{"compound": "arsenopyrite-type FeAsTe", "method": "HSE06", "theoretical least direct gap [eV]": 1.62, "theoretical band gap with spin-orbit coupling [eV]": 1.53}
{"compound": "UH₃CPO₅", "space_group": "P1̄", "method": "r2SCAN+rVV10", "theoretical band gap [eV]": 2.63}
{"compound": "Sr₂NdRuO₆ (strontium neodymium ruthenium oxide)", "space_group": "C2/m", "system": "(100) surface, against: InP", "method": "r2SCAN+rVV10", "remark": "from the mean of two faces 0.9 eV apart; the crystal distorts in a learned potential; 4f levels left out", "semilocal ionisation energy [eV]": 4.18, "semilocal electron affinity [eV]": 3.00}
{"compound": "Zn2TiO4", "space_group": "P4322", "measured": "Zn2TiO4 (cubic inverse spinel, Fd-3m): optical gap = 3.56 eV (direct Tauc plot, phase assigned within multiphase powder, diffuse reflectance Tauc plot)", "method": "DD-r2SCANH with spin-orbit coupling", "theoretical band gap [eV]": 4.91}
{"compound": "Y₂InGaGe (yttrium indium gallium germanide)", "space_group": "Pmc2₁", "system": "(010) surface", "method": "r²SCAN", "surface energy [J/m²]": 1.16}
{"compound": "Cd₃In₂Se₆ (cadmium indium selenide)", "space_group": "R3", "method": "r²SCAN", "density [g/cm³]": 5.32, "energy above competing phases [meV/atom]": 20, "cohesive energy [eV/atom]": 2.84}
{"compound": "zirconium digermanide", "space_group": "Cmcm", "method": "r2SCAN+rVV10", "magnetic moment [μB per atom]": 0.00}
{"compound": "Ga₇Te₁₀ (gallium telluride)", "space_group": "R32", "system": "As at the Te position (AsTe)", "method": "the study of a defect (r2SCAN+rVV10, against HSE06's band edges)", "defect's formation energy in mid-gap, under the growth that favours it [eV]": 0.98}
{"compound": "Cs₂PbTe₃ (cesium lead telluride)", "space_group": "C2/m", "method": "HSE06", "theoretical least direct gap [eV]": 0.31, "theoretical band gap with spin-orbit coupling [eV]": 0.00}
{"compound": "copper barium tin sulfide", "space_group": "Ama2", "method": "the study of doping limits (r2SCAN+rVV10, against HSE06's band edges)", "n-type doping limit below the conduction-band bottom [eV]": 0.58, "p-type doping limit above the valence-band top [eV]": 0.19}
{"compound": "Ag₆ScF₁₂ (silver scandium fluoride)", "space_group": "R3̄", "method": "r2SCAN+rVV10", "theoretical band gap [eV]": 0.00}
{"compound": "In₇GaTe₄Se₁₆", "space_group": "I4̄", "method": "r2SCAN+rVV10", "density [g/cm³]": 5.58, "energy above competing phases [meV/atom]": 3, "cohesive energy [eV/atom]": 3.16}